* monoclinic Bi1 Li2 Sb1 Se4 in P2/m: SevenNet-0 (machine-learned potential) cell volume per atom 24 Å³ per atom
* tetragonal Ge1 Rb2 S4 Zn1 in I-42m: optB86b-vdW ΔH_f -1.0 eV atom⁻¹